{"formula": "hafnium zirconium oxide (HfZrO₄)", "sg": "Pc", "case": "C dopant on an O site complexed with a Ti dopant on a Hf site (C_O–Ti_Hf), an ordered alloy, in its lowest form at each charge", "xc": "hybrid DFT (HSE06)", "remark": "not checked against measurements", "lowest principal value of the defect elastic dipole, q = -2, Fermi energy at the valence-band maximum (expansion positive) [eV]": 0.1, "middle of the three eigenvalues of the elastic dipole P, charge state q = -2, Fermi level pinned at the VBM, P > 0 for expansion [eV]": 7.0, "highest principal component of the elastic dipole tensor, P_max (charge state -2, Fermi level at the valence band maximum, positive for expansion of the host) [eV]": 10.6}
{"formula": "diamond (C)", "case": "substitutional Be impurity complexed with a substitutional O impurity (Be_C–O_C), in its lowest form at each charge", "xc": "DFT (r2SCAN)", "lowest principal value of the defect elastic dipole, q = -2, Fermi energy at the valence-band maximum (expansion positive) [eV]": 5.9, "middle of the three eigenvalues of the elastic dipole P, charge state q = -2, Fermi level pinned at the VBM, P > 0 for expansion [eV]": 8.3, "highest principal component of the elastic dipole tensor, P_max (charge state -2, Fermi level at the valence band maximum, positive for expansion of the host) [eV]": 39.2}
{"formula": "rutile SnO₂", "case": "Co at an interstitial site (Coᵢ), in the lowest form on its migration path", "xc": "hybrid DFT (HSE06)", "remark": "the supercell may bias an open shell's anisotropy; not checked against measurements", "lowest principal value of the defect elastic dipole, q = +3, Fermi energy at the valence-band maximum (expansion positive) [eV]": 3.0, "middle of the three eigenvalues of the elastic dipole P, charge state q = +3, Fermi level pinned at the VBM, P > 0 for expansion [eV]": 4.3, "highest principal component of the elastic dipole tensor, P_max (charge state +3, Fermi level at the valence band maximum, positive for expansion of the host) [eV]": 15.8}
{"formula": "zinc-blende CdTe", "sg": "F-43m", "case": "P dopant on a Te site complexed with H at an interstitial site (P_Te–Hᵢ), in its lowest form at each charge", "xc": "hybrid DFT (HSE06)", "remark": "not checked against measurements", "algebraically smallest eigenvalue of Pij, the elastic dipole tensor, in the 0 charge state (positive if the crystal expands) [eV]": -1.4, "intermediate eigenvalue of the elastic dipole tensor in charge state 0 (positive for lattice expansion) [eV]": -1.4, "maximum eigenvalue of the elastic dipole tensor Pij for q = 0 (positive = expansive) [eV]": 0.4}
{"formula": "BN", "sg": "F-43m", "case": "Be dopant on a B site complexed with a Be dopant on a B site (Be_B–Be_B), in its lowest form at each charge", "xc": "HSEsol", "remark": "the spin is unsure; not checked against measurements", "algebraically smallest eigenvalue of Pij, the elastic dipole tensor, in the 0 charge state (positive if the crystal expands) [eV]": 2.8, "intermediate eigenvalue of the elastic dipole tensor in charge state 0 (positive for lattice expansion) [eV]": 18.3, "maximum eigenvalue of the elastic dipole tensor Pij for q = 0 (positive = expansive) [eV]": 19.1}
{"formula": "4H-SiC", "case": "Cl dopant on a C site complexed with a P dopant on a Si site (Cl_C–P_Si), in its lowest form at each charge", "xc": "hybrid DFT (HSE06)", "remark": "not checked against measurements", "lowest principal value of the defect elastic dipole, q = +2, Fermi energy at the valence-band maximum (expansion positive) [eV]": 7.0, "middle of the three eigenvalues of the elastic dipole P, charge state q = +2, Fermi level pinned at the VBM, P > 0 for expansion [eV]": 15.3, "highest principal component of the elastic dipole tensor, P_max (charge state +2, Fermi level at the valence band maximum, positive for expansion of the host) [eV]": 22.8}
{"formula": "monoclinic HfO₂", "sg": "P2₁/c", "case": "Mg dopant on a Hf site complexed with Li at an interstitial site (Mg_Hf–Liᵢ), in its lowest form at each charge", "xc": "DFT (r2SCAN)", "remark": "not checked against measurements", "lowest principal value of the defect elastic dipole, q = -1, Fermi energy at the valence-band maximum (expansion positive) [eV]": -3.4, "middle of the three eigenvalues of the elastic dipole P, charge state q = -1, Fermi level pinned at the VBM, P > 0 for expansion [eV]": 1.1, "highest principal component of the elastic dipole tensor, P_max (charge state -1, Fermi level at the valence band maximum, positive for expansion of the host) [eV]": 7.2}
{"formula": "B1 MgO", "case": "Ti dopant on a Mg site complexed with an O vacancy (Ti_Mg–V_O), in its lowest form at each charge", "xc": "hybrid DFT (HSE06)", "remark": "the supercell may bias an open shell's anisotropy; not checked against measurements", "lowest principal value of the defect elastic dipole, q = +1, Fermi energy at the valence-band maximum (expansion positive) [eV]": 1.9, "middle of the three eigenvalues of the elastic dipole P, charge state q = +1, Fermi level pinned at the VBM, P > 0 for expansion [eV]": 4.2, "highest principal component of the elastic dipole tensor, P_max (charge state +1, Fermi level at the valence band maximum, positive for expansion of the host) [eV]": 4.3}
{"formula": "bixbyite In₂O₃", "case": "Mo dopant on an In site complexed with a native O interstitial (Mo_In–Oᵢ), in its lowest form at each charge", "xc": "DD-r2SCAN", "remark": "the supercell may bias an open shell's anisotropy; not checked against measurements", "algebraically smallest eigenvalue of Pij, the elastic dipole tensor, in the 0 charge state (positive if the crystal expands) [eV]": -2.0, "intermediate eigenvalue of the elastic dipole tensor in charge state 0 (positive for lattice expansion) [eV]": 2.7, "maximum eigenvalue of the elastic dipole tensor Pij for q = 0 (positive = expansive) [eV]": 5.2}
{"formula": "alpha-quartz SiO₂", "case": "Mg dopant on a Si site complexed with H at an interstitial site (Mg_Si–Hᵢ), in its lowest form at each charge", "xc": "DFT (r2SCAN)", "remark": "not checked against measurements", "lowest principal value of the defect elastic dipole, q = -1, Fermi energy at the valence-band maximum (expansion positive) [eV]": 0.3, "middle of the three eigenvalues of the elastic dipole P, charge state q = -1, Fermi level pinned at the VBM, P > 0 for expansion [eV]": 2.4, "highest principal component of the elastic dipole tensor, P_max (charge state -1, Fermi level at the valence band maximum, positive for expansion of the host) [eV]": 9.5}
{"formula": "zinc-blende InP", "sg": "F-43m", "case": "Pd on In's site, in its lowest form at each charge", "xc": "hybrid DFT (HSE06)", "remark": "the spin is unsure", "lowest principal value of the defect elastic dipole, q = -1, Fermi energy at the valence-band maximum (expansion positive) [eV]": -7.9, "middle of the three eigenvalues of the elastic dipole P, charge state q = -1, Fermi level pinned at the VBM, P > 0 for expansion [eV]": -7.2, "highest principal component of the elastic dipole tensor, P_max (charge state -1, Fermi level at the valence band maximum, positive for expansion of the host) [eV]": -1.1}
{"formula": "Si-I", "case": "substitutional Au impurity complexed with Li at an interstitial site (Au_Si–Liᵢ), in its lowest form at each charge", "xc": "DD-r2SCAN", "lowest principal value of the defect elastic dipole, q = -1, Fermi energy at the valence-band maximum (expansion positive) [eV]": -0.4, "middle of the three eigenvalues of the elastic dipole P, charge state q = -1, Fermi level pinned at the VBM, P > 0 for expansion [eV]": 7.4, "highest principal component of the elastic dipole tensor, P_max (charge state -1, Fermi level at the valence band maximum, positive for expansion of the host) [eV]": 8.8}
{"formula": "monoclinic ZrO₂", "case": "Cl dopant on an O site complexed with a Ge dopant on a Zr site (Cl_O–Ge_Zr), in its lowest form at each charge", "xc": "DFT (r2SCAN)", "remark": "not checked against measurements", "lowest principal value of the defect elastic dipole, q = -1, Fermi energy at the valence-band maximum (expansion positive) [eV]": 5.5, "middle of the three eigenvalues of the elastic dipole P, charge state q = -1, Fermi level pinned at the VBM, P > 0 for expansion [eV]": 14.5, "highest principal component of the elastic dipole tensor, P_max (charge state -1, Fermi level at the valence band maximum, positive for expansion of the host) [eV]": 24.5}
{"formula": "corundum (Al₂O₃)", "case": "Cl dopant on an O site complexed with a Si dopant on an Al site (Cl_O–Si_Al), in its lowest form at each charge", "xc": "DFT (r2SCAN)", "remark": "the supercell may bias an open shell's anisotropy; not checked against measurements", "lowest principal value of the defect elastic dipole, q = -1, Fermi energy at the valence-band maximum (expansion positive) [eV]": 22.4, "middle of the three eigenvalues of the elastic dipole P, charge state q = -1, Fermi level pinned at the VBM, P > 0 for expansion [eV]": 38.1, "highest principal component of the elastic dipole tensor, P_max (charge state -1, Fermi level at the valence band maximum, positive for expansion of the host) [eV]": 49.3}
{"formula": "wurtzite GaN", "sg": "P63mc", "case": "O on N's site next to Zn on Ga's site, in its lowest form at each charge", "xc": "DD-r2SCAN", "remark": "not checked against measurements", "algebraically smallest eigenvalue of Pij, the elastic dipole tensor, in the 0 charge state (positive if the crystal expands) [eV]": 1.6, "intermediate eigenvalue of the elastic dipole tensor in charge state 0 (positive for lattice expansion) [eV]": 2.0, "maximum eigenvalue of the elastic dipole tensor Pij for q = 0 (positive = expansive) [eV]": 2.4}
{"formula": "beta-Ga₂O₃", "sg": "C2/m", "case": "Al dopant on a Ga site complexed with a Mg dopant on a Ga site (Al_Ga–Mg_Ga), in its lowest form at each charge", "xc": "DD-r2SCAN", "remark": "not checked against measurements", "lowest principal value of the defect elastic dipole, q = -1, Fermi energy at the valence-band maximum (expansion positive) [eV]": -1.1, "middle of the three eigenvalues of the elastic dipole P, charge state q = -1, Fermi level pinned at the VBM, P > 0 for expansion [eV]": 0.0, "highest principal component of the elastic dipole tensor, P_max (charge state -1, Fermi level at the valence band maximum, positive for expansion of the host) [eV]": 0.3}